First-principles data

- amorphous InGaZnO4 of low density (4.75 g/cm³), Ga atom (bonded to 4 O; 3.15 Å from the defect) at an O vacancy holding two H (charge +2; as one H on metal and a hydroxyl; the missing O was bonded to 2 In and 1 Zn; nearest metals In at 2.0 Å, Zn at 2.5 Å, Zn at 2.8 Å, Zn at 3.7 Å and Ga at 4.0 Å): DFT-r2SCAN (remark: such values missed their lab check; a learned potential made the glass; includes a lasting rearrangement of the glass) quadrupole coupling C_Q of ⁷¹Ga 18.3 MHz, field-gradient asymmetry η 0.63